Formula	Symmetry	Method	Result
Al3PdRhNiZr3	P-6	r²SCAN	field gradient Vzz (Zr) 3.46 ×10²¹ V/m²; field gradient's asymmetry (Zr) 0.38; quadrupole coupling size (Zr) 14.7 MHz; highest NQR line (Zr) 4.30 MHz; field gradient Vzz (Ni) 3.42 ×10²¹ V/m²; field gradient's asymmetry (Ni) 0.00
Au2AgSr5	I4/mcm	r²SCAN	field gradient Vzz (Ag) -4.59 ×10²¹ V/m²; field gradient's asymmetry (Ag) 0.00
Pt8SiB2	C2/m	r²SCAN	field gradient Vzz (Si) -3.11 ×10²¹ V/m²; field gradient's asymmetry (Si) 0.59; field gradient Vzz (B) 0.32 ×10²¹ V/m²; field gradient's asymmetry (B) 0.86; quadrupole coupling size (B) 0.315 MHz; highest NQR line (B) 0.176 MHz
Y5PS4	I4/m	r²SCAN	field gradient Vzz (P) 0.64 ×10²¹ V/m²; field gradient's asymmetry (P) 0.00; field gradient Vzz (S) 0.44 ×10²¹ V/m²; field gradient's asymmetry (S) 0.41; quadrupole coupling size (S) 0.744 MHz; highest NQR line (S) 0.382 MHz